Computed values

Within HSE06, a ScCrN2(11-26) slab [No. 166] (top layer N, then ScCr, from the bulk band edges) is found to have a CBM depth below vacuum of 2.5 eV.

A Ge antisite on the Hg site (Ge_Hg) in ordered HgGe0.5Si0.5As2 [No. 82] (Wyckoff position 2a (0, 0, 0)) was studied in HSE06 (remark: further charges may be stable), where its (+2/+1) level relative to the valence band maximum equals 0.09 eV, its (+2/+1) level's depth below the conduction band minimum equals 0.00 eV, its (+1/0) level relative to the valence band maximum equals 0.09 eV and its (+1/0) level's depth below the conduction band minimum equals 0.00 eV.

Within HSE06, a Zr–C defect pair (Zr_Si–C_Si) in α-quartz SiO2 [No. 154] (remark: C_Si–Zr_Si(-2) has rearranged away from the named sites; the host may rearrange around C_Si–Zr_Si(-2)) is found to have a net spin magnetic moment ms at defect charge -2 of 0 μ_B.

Within r2SCAN with HSE06 band edges, a native O interstitial (O_i) in MgSeO3 [No. 62] (in the growth regime where the defect forms most readily) is found to have a ΔHf (EF = E_VBM + Eg/2) of 2.72 eV.

Within r2SCAN, a PdGe2(111) slab [No. 225] (top layer Ge, then Pd) is found to have a mean in-plane tensile surface stress of 1.2 N/m.

Within HSE06, a random alloy of Ni0.5Mg0.5PdF6 [No. 148] is found to have a calculated energy band gap of 3.4 eV.

A neutral vacant Mg site (Va_Mg) in EuMgSi [No. 62] (under magnesium-rich conditions) was studied in r2SCAN, where its unrelaxed formation energy E_f equals 1.80 eV and its change in total magnetic moment equals -1.9 μ_B.

Within r2SCAN with HSE06 band edges, C incorporated on the P sublattice (C_P) in pyrite-type PtP2 [No. 205] (in the growth regime where the defect forms most readily) (remark: further charges may be stable) is found to have a ΔHf (EF = E_VBM + Eg/2) of 2.41 eV.

Within HSE06, an O–Si defect pair (O_i–Si_Hf) in ferroelectric orthorhombic HfO2 (remark: some electrons of Si_Hf–O_i(-4) may be the host's own) is found to have a net spin magnetic moment ms at defect charge -4 of 0 μ_B.

Within HSE06, a Tl2TiF6(0001) slab [No. 164] (top layer Tl, then 3 F, from the bulk band edges) is found to have an ionisation energy of 8.0 eV.

Within HSE06, the (11-20) surface of In6MoO12 [R-3] (ending in In over O, O, In and O, from the bulk band edges) is found to have a CBM depth below vacuum of 3.1 eV.

Within r2SCAN, a neutral vacant F site (Va_F) in YBiO2F2 [No. 115] (under fluorine-rich conditions) is found to have an energy of formation of 5.3 eV.

a CoPtO2(01-12) slab [No. 166] (top layer O, then CoPt) was studied in r2SCAN+U, where its Δz of surface O (positive away from the slab center) equals -0.04 Å.

Within r2SCAN+rVV10, Gd3NpO4Br4 [No. 38] is found to have a magnitude of the Gd spin magnetic moment with spin-orbit coupling of 6.81 μ_B and a magnitude of the Np spin magnetic moment with spin-orbit coupling of 3.18 μ_B.

Within r2SCAN+rVV10, a self-trapped hole in Ba2MgAs2 [No. 36] (remark: no self-trapped carrier was found) is found to have a polaron binding energy of 0.00 eV.

Within r2SCAN, a Mn6Ge2B(10-10) slab [No. 189] (top layer Mn, then Ge) is found to have an E_vac − EF of 4.2 eV.

BaCoS2 [No. 2] was studied in r2SCAN, where its E_form equals -1.4 eV atom⁻¹.

Within r2SCAN, a MgAl2(101) slab [No. 141] (top layer Al, then Al, Al and Mg) is found to have a Δz of surface Al (positive away from the slab center) of -0.12 Å.

Zr incorporated on the Tm sublattice (Zr_Tm) in TmAcWO6 [No. 149] was studied in r2SCAN with HSE06 band edges (remark: further charges may be stable), where its zero-phonon line (ZPL) for hole capture at q = 0 equals 3.61 eV, its Franck–Condon shift for hole capture at charge 0 equals 1.08 eV, its average phonon energy ⟨ħω⟩ for hole trapping at a defect of charge 0 equals 73 meV, its lower bound on the HR factor for hole capture at charge 0 equals 14.8, its classical barrier height Eb for nonradiative h⁺ capture at q = 0 equals 1.48 eV and its PL peak position for radiative hole capture by the 0 charge state equals 2.53 eV.

Within r2SCAN+U, the (10-10) surface of Sr3MnSn2O9 [P-3m1] (ending in half a plane of O over SrMnO, from the bulk band edges) is found to have a CBM depth below vacuum of 4.7 eV.

a K2NiO2(101) slab [No. 139] (top layer K, then O, from the bulk band edges) was studied in r2SCAN+U, where its CBM depth below vacuum equals 1.1 eV.

Li incorporated on the Cd sublattice (Li_Cd) in CsHoCdTe3 [No. 63] (in the growth regime where the defect forms most readily) was studied in r2SCAN+rVV10 with HSE06 band edges, where its formation energy at the VBM for charge state +1 equals 1.22 eV, its formation energy at the VBM for charge state 0 equals 0.70 eV and its formation energy at the VBM for charge state -1 equals 0.75 eV.

Within r2SCAN+rVV10, a NaBr·2H2O(100) slab [No. 14] (top layer 2 H, then Br) is found to have a Δz of surface H (positive away from the slab center) of 0.01 Å.

Within r2SCAN with HSE06 band edges, Li incorporated on the Sr sublattice (Li_Sr) in Sr2InTaO6 [No. 12] (in the growth regime where the defect forms most readily) is found to have a ΔHf (EF = E_VBM + Eg/2) of 0.50 eV.

A neutral vacant Nb site (Va_Nb) in NbAs [No. 187] (under niobium-rich conditions) was studied in r2SCAN, where its unrelaxed formation energy E_f equals 3.96 eV and its change in total magnetic moment equals 0.0 μ_B.

H in an interstitial position (H_i) in BiInSe3 [No. 160] was studied in r2SCAN+rVV10 with HSE06 band edges, where its (+1/0) level relative to the valence band maximum equals 1.22 eV and its (+1/0) level's depth below the conduction band minimum equals 0.00 eV.

Within r2SCAN, a LiZn(SO4)F(101) slab [No. 62] (top layer O (out of SOF), then 2 O, ZnO, S2O (out of S2O2) and ZnO, from the bulk band edges) is found to have an ionisation energy of 8.8 eV.

Within r2SCAN, a Gd3Zn11(100) slab [No. 71] (top layer Gd3Zn11, then Gd3Zn11) is found to have a mean in-plane tensile surface stress of 1.6 N/m.

an Ag2HgSnTe3S(010) slab [No. 8] (top layer Te, then Ag, from the bulk band edges) was studied in HSE06, where its ionisation energy equals 5.8 eV.

a ZnNi2O4(001) slab [No. 88] (top layer half a layer of Zn, then 2 O) was studied in r2SCAN, where its E_vac − EF equals 5.2 eV.

Within r2SCAN+rVV10 with HSE06 band edges, P incorporated on the Se sublattice (P_Se) in GaSe [No. 12] (4i site at (0.34, 0, 0.32)) is found to have an unpaired electron number in the q = 0 state of 1 and an unpaired electron number in the q = -1 state of 0.00.

Within r2SCAN, a vacancy of Al next to a vacancy of O in theta-Al2O3 [C2/m] (remark: v_Al(-3) may not be converged) is found to have a pairing energy for Va_Al⁻³ + Va_O⁺² -> (Va_Al-Va_O)⁻¹ (energy cost of separating the pair) of 4.65 eV, a pairing energy for Va_Al⁻³ + Va_O⁺¹ -> (Va_Al-Va_O)⁻² (energy cost of separating the pair) of 2.91 eV and a pairing energy for Va_Al⁻³ + Va_O⁰ -> (Va_Al-Va_O)⁻³ (energy cost of separating the pair) of 0.29 eV.